Calculated properties

We ran DFT (r2SCAN) on an O atom (bonded to 3 In and 1 Ga; to 2 In and 2 Ga without the defect; 2.51 Å from the defect) at interstitial H (charge -1; as H on metal; nearest metals Ga at 1.7 Å, Ga at 2.2 Å, In at 2.3 Å, In at 2.9 Å and Ga at 3.1 Å) in amorphous In-Ga-O with In:Ga = 1:1 (remark: not checked against measurements; a learned potential made the glass; usually not the lowest form at this charge; includes a lasting rearrangement of the glass; without the cell's charged background, about 0.2 eV higher per unit of positive charge; with the core hole its sign may differ) and found that its initial-state O 1s binding-energy shift (relative to its element's mean in the defect-free film) is -0.27 eV and its initial-state O 1s binding-energy shift (relative to the same atom without the defect) is -0.40 eV.